{"compound": "HfSi2O6", "space_group": "C2, no. 5", "method": "PBEsol", "mean distance from the Si site to its 4 nearest neighbours [Å]": 1.630}
{"compound": "MgZnSi2O6", "space_group": "Cm, no. 8", "method": "PBEsol", "mean distance from the Si site to its 4 nearest neighbours [Å]": 1.661}
{"compound": "Na2SnCSiO7", "space_group": "P21/m", "method": "PBEsol", "mean distance from the Si site to its 4 nearest neighbours [Å]": 1.641}